Relaxed structures from a DFT study of C on Si's site near the interface of SiO2 on 4H-SiC(1-100)

They can include metastable forms and reference structures, such as a clean host or a free molecule. Learned potentials proposed many of the starting structures, and made any amorphous part.

A periodic cell (C81H4O69Si111, charge +2), relaxed in r2SCAN:
265
Lattice="12.3112 0 0 0 10.0772 0 -0.1149 0.7693 25.09" pbc="T T T"
Si 7.618 5.13 0.174
Si 4.524 5.269 0.159
C 7.789 7.043 0.155
C 1.485 7.183 0.219
C 4.613 7.185 0.152
H 3.036 10.037 0.155
Si 10.734 5.115 0.327
Si 1.48 5.291 0.291
C 10.727 7.012 0.321
Si 6.089 2.689 1.123
Si 12.293 2.656 1.143
Si 3.024 2.788 1.115
C 9.151 4.54 1.135
C 6.07 4.577 1.053
Si 3.051 7.774 1.125
Si 6.148 7.787 1.075
C 6.172 9.658 1.143
Si 9.18 2.693 1.218
C 12.297 4.546 1.16
C 3.032 4.682 1.178
Si 9.206 7.798 1.214
Si 12.285 7.784 1.173
C 3.043 9.64 1.18
C 9.196 9.666 1.161
C 12.233 9.651 1.177
Si 1.498 0.209 2.031
Si 4.587 0.216 2.012
C 1.524 2.101 2.025
C 4.549 2.11 2
Si 7.659 0.204 2.082
Si 10.726 0.204 2.088
C 7.629 2.093 2.06
C 10.743 2.093 2.065
Si 6.102 5.226 2.869
Si 9.174 5.222 2.91
Si 12.274 5.216 2.934
Si 3.038 5.265 2.936
C 6.147 7.128 2.852
C 9.201 7.122 2.932
C 12.272 7.116 2.923
C 3.047 7.154 2.909
Si 1.505 2.726 3.808
Si 4.564 2.727 3.791
Si 7.645 2.723 3.822
Si 10.737 2.722 3.828
C 1.503 4.616 3.832
C 4.578 4.618 3.801
C 7.638 4.612 3.797
C 10.723 4.611 3.811
Si 1.506 7.769 3.817
Si 4.59 7.774 3.784
Si 7.653 7.76 3.818
Si 10.745 7.758 3.837
C 7.666 9.643 3.837
C 10.732 9.641 3.843
C 1.495 9.654 3.808
C 4.591 9.659 3.793
Si 3.04 0.208 4.693
Si 6.115 0.211 4.703
Si 9.198 0.207 4.73
Si 12.276 0.209 4.718
C 3.037 2.103 4.695
C 6.106 2.103 4.687
C 9.195 2.102 4.711
C 12.276 2.105 4.707
Si 7.649 5.25 5.583
Si 10.727 5.25 5.592
Si 1.493 5.252 5.608
Si 4.577 5.252 5.579
C 1.499 7.146 5.595
C 4.587 7.148 5.565
C 7.66 7.142 5.585
C 10.736 7.14 5.601
Si 3.03 2.734 6.468
Si 6.113 2.733 6.457
Si 9.2 2.735 6.488
Si 12.267 2.736 6.483
C 3.04 4.624 6.491
C 6.109 4.62 6.462
C 9.195 4.623 6.479
C 12.259 4.625 6.495
Si 3.044 7.771 6.477
Si 6.119 7.775 6.469
Si 9.198 7.774 6.489
Si 12.271 7.772 6.499
C 3.037 9.659 6.469
C 6.121 9.661 6.471
C 9.205 9.661 6.496
C 12.273 9.659 6.49
C 4.576 2.11 7.328
C 7.654 2.112 7.349
C 1.488 2.111 7.362
C 10.742 2.12 7.396
Si 1.497 10.294 7.374
Si 4.575 10.292 7.351
Si 7.66 10.297 7.365
Si 10.743 10.299 7.393
Si 6.107 5.26 8.232
C 6.128 7.152 8.236
Si 3.037 5.258 8.28
Si 9.197 5.264 8.26
Si 12.25 5.261 8.28
C 3.045 7.151 8.262
C 9.201 7.156 8.261
C 12.262 7.153 8.28
Si 1.476 2.736 9.135
Si 4.577 2.744 9.083
Si 7.651 2.747 9.118
C 7.643 4.633 9.096
Si 4.602 7.77 9.135
Si 7.661 7.788 9.138
C 4.581 9.654 9.115
C 7.667 9.673 9.134
Si 10.743 2.752 9.187
C 1.474 4.625 9.156
C 4.593 4.632 9.168
C 10.716 4.642 9.212
Si 1.499 7.78 9.153
Si 10.722 7.787 9.178
C 1.493 9.666 9.152
C 10.75 9.675 9.169
C 3.041 2.089 9.931
C 6.097 2.113 9.959
C 9.185 2.121 10.019
Si 3.048 10.269 10.014
Si 6.113 10.307 9.985
Si 9.206 10.315 10.033
C -0.023 2.138 10.121
Si -0.029 10.31 10.086
Si 7.632 5.281 10.84
Si 1.464 5.278 10.927
C 1.5 7.168 10.932
C 4.639 7.157 10.921
C 7.663 7.177 10.917
Si 4.625 5.264 10.984
Si 10.705 5.301 11.02
C 10.703 7.192 10.984
Si 3.027 2.746 11.633
Si 6.049 2.725 11.71
C 6.122 9.724 11.749
Si 9.201 2.733 11.789
C 3.013 4.633 11.757
C 9.105 4.609 11.779
Si 3.088 7.745 11.778
Si -0.045 7.807 11.815
Si 6.149 7.849 11.799
Si 9.162 7.861 11.843
C 3.064 9.617 11.799
C 9.21 9.738 11.815
Si -0.024 2.797 11.945
C 6.192 4.597 11.857
C 12.243 4.692 11.949
C -0.02 9.669 11.879
C 4.511 2.144 12.614
C 7.593 2.169 12.628
Si 7.637 10.383 12.643
C 1.613 2.093 12.688
C 10.719 2.122 12.722
Si 1.561 10.263 12.711
Si 4.582 10.326 12.661
Si 10.752 10.325 12.769
O 8.685 4.984 13.154
O 3.241 6.979 13.233
O 12.209 7.152 13.321
O 6.347 7.531 13.425
Si 7.138 4.492 13.517
Si 2.954 5.39 13.464
O 8.952 7.598 13.471
Si 0.044 5.559 13.641
H 10.64 2.5 13.751
O 7.299 2.878 13.881
O 2.137 2.555 13.987
H 4.627 9.864 14.065
Si 3.78 2.847 14.163
O 1.526 5.287 14.217
O 1.735 9.76 14.241
O 7.595 9.773 14.155
O 3.987 4.484 14.336
Si 7.625 8.146 14.254
O 10.823 9.809 14.318
O 6.619 5.171 14.864
O 11.329 5.175 14.85
O 4.283 2.235 15.548
O 2.883 7.827 15.745
Si 1.808 9.064 15.698
O 7.62 7.874 15.841
Si 11.21 9.482 15.855
O 0.266 8.606 16.002
Si 11.266 4.775 16.412
Si 6.198 5.25 16.408
O 10.846 3.245 16.606
O 5.25 6.545 16.58
O 9.948 8.757 16.561
O 11.465 0.761 16.659
O 2.325 10.162 16.787
Si 4.062 7.623 16.864
Si 4.241 2.971 16.995
O 7.805 5.238 17.02
O 5.559 3.937 17.084
O 2.966 3.971 17.139
O 10.003 5.685 17.085
Si 8.465 8.482 17.1
O 4.679 9.123 17.147
O 0.366 5.042 17.186
C 8.786 5.952 17.382
Si 11.636 2.109 17.472
O 0.883 2.529 17.572
Si 1.497 4.004 17.823
Si 3.623 10.23 17.779
O 4.179 1.674 17.981
O 8.569 7.062 18.025
O 7.706 9.598 17.975
O 3.26 7.158 18.194
O 11.092 2.033 18.968
O 8.736 3.848 19.11
O 3.224 9.618 19.235
O 1.733 4.308 19.386
Si 3.297 8.02 19.57
O 9.577 9.589 19.557
Si 7.989 10.008 19.571
O 7.793 1.478 20.035
O 4.727 7.67 20.22
O 11.631 7.998 20.34
Si 8.53 2.971 20.399
O 2.018 7.59 20.431
O 7.038 9.007 20.46
Si 11.286 2.03 20.574
Si 10.671 9.262 20.7
Si 1.17 4.261 20.901
O 11.593 10.561 20.993
O 0.18 2.993 21.066
O 0.383 5.665 21.142
Si 0.58 7.269 21.08
Si 6.062 7.861 21.094
O 9.886 2.495 21.208
O 6.824 6.44 21.259
O 7.84 3.991 21.545
O 2.433 4.082 21.943
O 9.66 8.949 21.93
Si 7.786 5.482 22.156
O 9.182 6.376 22.318
O 0.584 7.893 22.571
O 5.52 8.231 22.573
Si 9.33 7.836 23.002
O 2.946 8.925 23.091
Si 2.744 4.484 23.474
Si 1.409 8.788 23.611
Si 4.485 8.894 23.593
O 4.092 5.404 23.746
O 7.324 5.393 23.731
O 0.784 10.306 23.676
O 4.984 10.457 23.705
O 7.65 0.891 23.844
O 10.503 0.859 23.877
O 1.464 5.412 23.891
O 7.994 8.232 23.912
H 10.67 5.472 24.005
O 10.57 8.118 24.048
Si 11.992 1.046 24.54
Si 6.17 1.11 24.524
Si 9.076 1.216 24.566
O 2.857 3.251 24.568
O 5.948 2.716 24.737
O -0.093 2.664 24.754
O 9.084 2.833 24.804

A periodic cell (C81H4O69Si111, charge +3, net moment 1 μB), relaxed in r2SCAN:
265
Lattice="12.3112 0 0 0 10.0772 0 -0.1149 0.7693 25.09" pbc="T T T"
C 7.794 7.04 0.146
Si 7.626 5.126 0.186
Si 4.527 5.268 0.162
C 1.485 7.185 0.216
C 4.616 7.184 0.152
H 3.038 10.039 0.154
Si 10.737 5.114 0.327
Si 1.484 5.292 0.29
C 10.726 7.011 0.317
Si 6.093 2.687 1.122
Si 12.297 2.657 1.142
Si 3.028 2.788 1.117
C 9.155 4.539 1.135
C 6.074 4.577 1.05
Si 3.053 7.774 1.125
Si 6.149 7.787 1.075
C 6.176 9.658 1.141
Si 9.185 2.692 1.219
C 12.3 4.547 1.156
C 3.034 4.682 1.176
Si 9.209 7.801 1.214
Si 12.289 7.786 1.173
C 3.046 9.641 1.178
C 9.198 9.667 1.162
C 12.236 9.651 1.176
Si 1.503 0.21 2.03
Si 4.59 0.216 2.01
C 1.527 2.101 2.024
C 4.553 2.11 1.999
Si 7.662 0.206 2.081
Si 10.731 0.205 2.088
C 7.632 2.094 2.058
C 10.747 2.094 2.063
Si 6.105 5.227 2.87
Si 9.178 5.223 2.911
Si 12.277 5.217 2.932
Si 3.041 5.266 2.936
C 6.149 7.129 2.85
C 9.202 7.124 2.93
C 12.274 7.118 2.921
C 3.049 7.155 2.908
Si 1.508 2.727 3.807
Si 4.568 2.729 3.79
Si 7.648 2.724 3.82
Si 10.74 2.724 3.826
C 1.505 4.618 3.83
C 4.58 4.62 3.799
C 7.641 4.614 3.796
C 10.726 4.612 3.809
Si 1.508 7.77 3.813
Si 4.593 7.775 3.779
Si 7.655 7.761 3.813
Si 10.747 7.759 3.832
C 7.667 9.644 3.836
C 10.735 9.643 3.842
C 1.498 9.656 3.808
C 4.594 9.66 3.792
Si 3.043 0.21 4.689
Si 6.118 0.213 4.699
Si 9.201 0.209 4.725
Si 12.279 0.211 4.715
C 3.04 2.105 4.694
C 6.108 2.105 4.685
C 9.198 2.104 4.709
C 12.279 2.106 4.705
Si 1.496 5.254 5.605
Si 4.579 5.255 5.575
Si 7.651 5.253 5.579
Si 10.73 5.253 5.588
C 1.501 7.148 5.594
C 7.661 7.145 5.582
C 10.739 7.143 5.599
C 4.589 7.151 5.564
Si 3.033 2.737 6.464
Si 6.115 2.737 6.452
Si 9.202 2.737 6.481
Si 12.271 2.738 6.477
C 3.042 4.627 6.49
C 6.111 4.624 6.461
C 9.197 4.626 6.477
C 12.26 4.626 6.494
Si 3.047 7.774 6.472
Si 6.122 7.778 6.463
Si 9.2 7.776 6.48
Si 12.273 7.774 6.492
C 3.04 9.662 6.47
C 6.123 9.665 6.471
C 9.207 9.663 6.495
C 12.276 9.661 6.489
C 4.579 2.114 7.328
C 7.656 2.116 7.347
Si 4.579 10.296 7.347
C 1.49 2.114 7.36
C 10.744 2.121 7.393
Si 1.501 10.296 7.37
Si 7.663 10.301 7.358
Si 10.746 10.299 7.386
Si 6.107 5.266 8.226
C 6.13 7.157 8.234
Si 3.039 5.263 8.275
Si 9.198 5.269 8.252
Si 12.254 5.265 8.273
C 3.047 7.155 8.261
C 9.202 7.16 8.257
C 12.265 7.155 8.279
Si 1.48 2.739 9.128
Si 4.576 2.751 9.076
Si 7.652 2.753 9.107
C 7.645 4.637 9.096
Si 1.501 7.784 9.149
Si 4.604 7.776 9.129
Si 7.663 7.794 9.129
C 4.585 9.66 9.117
C 7.671 9.68 9.133
Si 10.752 2.754 9.174
C 1.475 4.628 9.155
C 4.594 4.638 9.169
C 10.715 4.642 9.212
Si 10.724 7.788 9.169
C 1.497 9.67 9.153
C 10.753 9.676 9.168
C 3.043 2.093 9.932
C 6.101 2.12 9.957
C 9.186 2.124 10.015
Si 3.051 10.273 10.013
Si 6.118 10.314 9.981
Si 9.213 10.314 10.027
C -0.022 2.139 10.12
Si -0.024 10.31 10.082
Si 7.627 5.294 10.83
Si 1.468 5.283 10.921
C 1.501 7.171 10.933
C 4.64 7.166 10.92
C 7.664 7.185 10.914
Si 4.618 5.276 10.978
Si 10.715 5.3 11.008
C 10.702 7.189 10.982
Si 3.027 2.754 11.63
Si 6.041 2.74 11.695
Si 9.223 2.732 11.766
C 3.013 4.64 11.759
C 9.088 4.613 11.792
Si -0.042 7.807 11.813
Si 3.089 7.752 11.778
Si 6.15 7.856 11.793
Si 9.166 7.862 11.839
C 3.068 9.623 11.802
C 6.128 9.737 11.752
C 9.217 9.739 11.816
Si -0.018 2.8 11.934
C 6.19 4.608 11.86
C 12.24 4.691 11.948
C -0.019 9.669 11.88
C 4.514 2.153 12.615
C 7.583 2.177 12.64
Si 7.654 10.379 12.646
C 1.614 2.095 12.69
C 10.715 2.122 12.718
Si 1.564 10.265 12.711
Si 4.585 10.334 12.664
Si 10.761 10.325 12.77
O 8.695 4.973 13.159
O 3.243 6.985 13.235
O 12.205 7.154 13.322
O 6.348 7.527 13.42
Si 7.127 4.517 13.507
Si 2.953 5.398 13.464
O 8.952 7.591 13.469
Si 0.046 5.561 13.636
H 10.633 2.507 13.745
O 7.35 2.889 13.863
O 2.135 2.559 13.988
H 4.633 9.877 14.069
Si 3.776 2.854 14.164
O 1.525 5.29 14.217
Si 7.624 8.143 14.248
O 1.729 9.77 14.244
O 7.605 9.772 14.158
O 3.987 4.491 14.34
O 10.828 9.841 14.329
O 11.326 5.171 14.844
O 6.631 5.157 14.878
O 4.292 2.238 15.544
O 2.87 7.835 15.744
Si 1.802 9.077 15.701
O 7.605 7.87 15.837
Si 11.201 9.5 15.865
O 0.258 8.632 16.016
Si 11.265 4.782 16.402
Si 6.178 5.249 16.413
O 9.931 8.761 16.545
O 10.813 3.261 16.622
O 5.238 6.545 16.57
O 11.417 0.765 16.71
O 2.324 10.174 16.789
Si 4.048 7.624 16.859
Si 4.23 2.96 16.997
O 2.939 3.939 17.133
O 5.544 3.939 17.098
O 7.792 5.232 17.053
O 9.989 5.694 17.074
Si 8.451 8.494 17.083
O 4.674 9.118 17.149
O 0.357 5.035 17.188
C 8.775 5.971 17.366
Si 11.591 2.124 17.5
O 0.836 2.527 17.638
Si 1.483 3.999 17.84
Si 3.619 10.224 17.785
O 4.184 1.666 17.985
O 8.56 7.077 18.013
O 7.695 9.601 17.977
O 3.249 7.149 18.186
O 10.982 2.104 18.987
O 8.68 3.799 19.217
O 3.218 9.605 19.238
O 1.738 4.322 19.393
O 9.581 9.557 19.544
Si 3.287 8.005 19.566
Si 7.992 9.945 19.578
O 7.807 1.429 20.075
O 4.723 7.65 20.206
O 11.631 7.965 20.333
O 2.016 7.566 20.429
Si 8.519 2.849 20.549
O 7.041 8.965 20.466
Si 11.301 2.015 20.58
Si 10.684 9.233 20.686
Si 1.182 4.259 20.912
O 11.613 10.54 20.933
O 0.187 2.983 21.051
Si 0.583 7.252 21.09
Si 6.04 7.832 21.099
O 0.376 5.649 21.158
O 9.906 2.453 21.281
O 6.803 6.405 21.253
O 7.851 4.001 21.518
O 2.439 4.071 21.948
O 9.673 8.956 21.922
Si 7.785 5.502 22.174
O 9.177 6.39 22.29
O 0.581 7.9 22.566
O 5.509 8.209 22.571
Si 9.335 7.845 22.999
O 2.946 8.925 23.087
Si 2.752 4.482 23.481
Si 1.41 8.79 23.613
Si 4.483 8.889 23.596
O 4.101 5.401 23.745
O 7.344 5.373 23.735
O 0.781 10.307 23.668
O 5 10.447 23.693
O 7.659 0.896 23.835
O 10.507 0.86 23.874
O 1.472 5.415 23.887
O 7.992 8.223 23.899
H 10.665 5.477 24.002
O 10.57 8.118 24.044
Si 11.996 1.047 24.543
Si 6.175 1.107 24.524
Si 9.082 1.215 24.572
O 2.862 3.248 24.57
O 5.954 2.714 24.732
O -0.091 2.666 24.751
O 9.087 2.834 24.801

A periodic cell (C81H4O69Si111, charge +4), relaxed in r2SCAN:
265
Lattice="12.3112 0 0 0 10.0772 0 -0.1149 0.7693 25.09" pbc="T T T"
C 7.859 7.012 0.09
C 4.63 7.185 0.146
Si 7.626 5.098 0.15
Si 4.526 5.267 0.151
C 1.475 7.185 0.212
H 3.036 10.043 0.151
Si 10.729 5.083 0.306
Si 1.483 5.291 0.282
C 10.7 6.983 0.275
C 6.076 4.583 1.046
Si 6.091 2.69 1.12
Si 12.295 2.658 1.138
Si 3.025 2.793 1.108
C 9.152 4.534 1.133
Si 3.047 7.781 1.127
Si 6.119 7.811 1.11
C 6.177 9.665 1.142
Si 9.18 2.686 1.219
C 12.296 4.552 1.152
C 3.034 4.689 1.175
Si 9.2 7.839 1.239
Si 12.292 7.802 1.182
C 3.045 9.645 1.175
C 9.197 9.681 1.159
C 12.23 9.657 1.171
Si 1.5 0.217 2.03
Si 4.583 0.226 2.013
C 1.525 2.107 2.022
C 4.55 2.117 1.998
Si 7.657 0.216 2.088
Si 10.732 0.216 2.091
C 7.628 2.098 2.062
C 10.745 2.099 2.064
Si 6.103 5.229 2.867
Si 9.174 5.223 2.906
Si 12.271 5.22 2.929
Si 3.037 5.27 2.933
C 6.148 7.133 2.858
C 9.197 7.128 2.925
C 12.265 7.122 2.917
C 3.046 7.16 2.907
Si 1.505 2.732 3.806
Si 4.564 2.734 3.791
Si 7.645 2.73 3.824
Si 10.737 2.729 3.827
C 1.5 4.623 3.828
C 4.578 4.626 3.799
C 7.638 4.62 3.795
C 10.72 4.618 3.807
Si 1.505 7.777 3.815
Si 4.583 7.783 3.788
Si 7.65 7.771 3.825
Si 10.745 7.768 3.839
C 7.665 9.65 3.838
C 10.731 9.648 3.843
C 1.494 9.66 3.807
C 4.591 9.666 3.793
Si 3.039 0.217 4.693
Si 6.114 0.221 4.704
Si 9.199 0.216 4.731
Si 12.276 0.217 4.718
C 3.036 2.11 4.694
C 6.105 2.111 4.688
C 9.195 2.11 4.711
C 12.276 2.111 4.705
Si 1.492 5.258 5.604
Si 4.576 5.259 5.577
Si 7.647 5.257 5.581
Si 10.725 5.256 5.588
C 7.659 7.149 5.586
C 10.733 7.146 5.599
C 1.496 7.152 5.593
C 4.585 7.155 5.567
Si 3.029 2.741 6.466
Si 6.111 2.742 6.456
Si 9.199 2.741 6.485
Si 12.268 2.742 6.479
C 3.038 4.631 6.49
C 6.108 4.628 6.464
C 9.194 4.629 6.478
C 12.256 4.63 6.493
Si 3.042 7.779 6.475
Si 6.117 7.784 6.468
Si 9.197 7.782 6.486
Si 12.269 7.779 6.495
C 3.036 9.666 6.471
C 6.12 9.67 6.474
C 9.204 9.668 6.498
C 12.273 9.665 6.491
C 4.575 2.118 7.331
Si 7.66 0.229 7.363
Si 10.743 0.226 7.391
C 1.487 2.117 7.362
C 7.654 2.121 7.35
C 10.741 2.124 7.395
Si 1.497 10.3 7.374
Si 4.575 10.301 7.351
Si 6.104 5.271 8.23
C 6.127 7.161 8.237
Si 3.035 5.267 8.276
Si 9.194 5.274 8.253
Si 12.251 5.269 8.273
C 3.043 7.158 8.263
C 9.198 7.163 8.259
C 12.261 7.157 8.279
Si 1.476 2.742 9.129
Si 4.571 2.755 9.081
Si 7.649 2.757 9.112
C 7.643 4.641 9.102
Si 4.6 7.78 9.136
Si 7.66 7.798 9.135
C 4.583 9.664 9.121
C 7.668 9.684 9.136
Si 10.75 2.755 9.175
C 1.47 4.629 9.157
C 4.591 4.641 9.172
C 10.711 4.642 9.215
Si 1.496 7.786 9.153
Si 10.72 7.79 9.174
C 1.494 9.672 9.155
C 10.751 9.678 9.171
C 3.038 2.095 9.938
C 6.098 2.123 9.961
C 9.185 2.125 10.02
Si 3.046 10.277 10.02
Si 6.115 10.317 9.99
Si 9.211 10.315 10.035
C -0.025 2.138 10.125
Si -0.027 10.309 10.09
Si 7.624 5.301 10.836
Si 1.462 5.285 10.925
C 1.497 7.171 10.933
C 4.638 7.171 10.924
C 7.66 7.188 10.915
Si 4.613 5.28 10.984
Si 10.714 5.301 11.009
C 10.698 7.186 10.981
Si 3.024 2.762 11.635
Si 6.035 2.746 11.698
Si 9.227 2.73 11.77
C 3.008 4.643 11.763
C 9.08 4.608 11.806
Si -0.047 7.802 11.821
Si 3.082 7.754 11.784
Si 6.149 7.858 11.805
Si 9.162 7.86 11.846
C 3.066 9.627 11.803
C 6.125 9.741 11.759
C 9.214 9.738 11.82
Si -0.025 2.8 11.936
C 6.19 4.61 11.866
C -0.021 9.665 11.883
C 12.235 4.686 11.955
C 4.51 2.156 12.62
C 1.619 2.087 12.709
C 10.713 2.11 12.734
C 7.579 2.174 12.658
Si 1.556 10.253 12.731
Si 4.581 10.337 12.675
Si 7.654 10.373 12.665
Si 10.759 10.312 12.788
O 8.695 4.963 13.167
O 3.236 6.989 13.237
O 12.2 7.148 13.323
O 6.351 7.522 13.424
Si 7.121 4.524 13.524
Si 2.947 5.403 13.475
O 8.95 7.579 13.467
Si 0.034 5.558 13.656
H 10.634 2.5 13.759
O 7.352 2.888 13.863
O 2.132 2.548 13.993
H 4.628 9.879 14.079
Si 3.776 2.86 14.18
O 1.519 5.284 14.218
O 1.737 9.742 14.249
O 7.606 9.757 14.167
O 3.983 4.494 14.337
Si 7.628 8.127 14.265
O 10.827 9.804 14.33
O 6.613 5.155 14.884
O 11.315 5.168 14.851
O 4.296 2.241 15.55
Si 1.808 9.048 15.714
O 2.884 7.812 15.755
O 7.619 7.846 15.845
Si 11.209 9.467 15.874
O 0.265 8.593 16.007
Si 11.262 4.763 16.416
Si 6.196 5.243 16.439
O 10.841 3.231 16.594
O 5.25 6.537 16.595
O 9.942 8.731 16.554
O 11.449 0.742 16.684
O 2.325 10.155 16.791
Si 4.059 7.613 16.881
Si 4.24 2.963 17.012
O 7.806 5.221 17.034
O 5.561 3.925 17.104
O 2.963 3.961 17.137
O 10.002 5.672 17.094
Si 8.463 8.462 17.104
O 0.365 5.03 17.179
O 4.676 9.113 17.159
C 8.787 5.939 17.391
Si 11.631 2.103 17.474
O 0.88 2.518 17.563
Si 1.492 3.992 17.822
Si 3.618 10.221 17.791
O 4.177 1.663 17.986
O 8.567 7.047 18.034
O 7.698 9.579 17.969
O 3.256 7.147 18.209
O 11.081 2.062 18.971
O 8.743 3.826 19.124
O 3.214 9.611 19.245
O 1.72 4.297 19.384
O 9.587 9.581 19.532
Si 3.294 8.015 19.581
Si 7.995 9.985 19.558
O 7.795 1.455 20.026
O 4.727 7.674 20.232
O 11.645 7.985 20.317
Si 8.533 2.926 20.408
O 2.03 7.581 20.46
O 7.063 8.984 20.465
Si 11.293 2.028 20.575
Si 10.695 9.257 20.659
Si 1.169 4.255 20.901
O 11.611 10.553 20.967
O 0.178 2.989 21.084
Si 0.583 7.258 21.079
Si 6.066 7.853 21.09
O 9.885 2.465 21.22
O 0.382 5.657 21.152
O 6.819 6.423 21.254
O 7.829 3.964 21.523
O 2.438 4.078 21.937
O 9.69 8.938 21.902
Si 7.776 5.454 22.131
O 9.184 6.345 22.286
O 0.557 7.898 22.572
O 5.551 8.23 22.582
Si 9.347 7.806 22.931
O 2.951 8.906 23.089
Si 2.749 4.483 23.462
Si 1.409 8.79 23.595
Si 4.494 8.895 23.578
O 4.097 5.407 23.742
O 7.335 5.364 23.711
O 0.791 10.309 23.674
O 4.981 10.459 23.703
O 7.652 0.881 23.841
O 10.506 0.855 23.873
O 1.471 5.415 23.885
O 8.038 8.224 23.908
H 10.664 5.444 23.983
O 10.532 8.12 24.052
Si 6.169 1.114 24.513
Si 11.997 1.053 24.528
Si 9.079 1.222 24.552
O 2.862 3.255 24.565
O -0.095 2.669 24.75
O 5.955 2.718 24.735
O 9.082 2.836 24.801
